Formula  Space group  Method  Average nearest-neighbor distance at the 13-coordinate Ir site [Å]
Ge2 Ir1 Pd1  P2_1, No. 4  PBE  2.857